crystal	system	theory	remark	energy to press the molecule through the layer, relative to the gas [eV]
Al(C2H5)3 adsorbed on Al/Sc-terminated Al3Sc(111) precovered with 3.4 N(CH3)2 per nm²	1.16 nm² cell	r²SCAN+rVV10//rev-vdW-DF2	a rough estimate, and no saddle	0.42
SiH3N(CH3)2 adsorbed on Si-terminated NbSi2(10-12) precovered with 6.5 Br per nm²	1.53 nm² cell	RPBE//rev-vdW-DF2	a rough estimate, and no saddle; the path's top lies elsewhere	1.74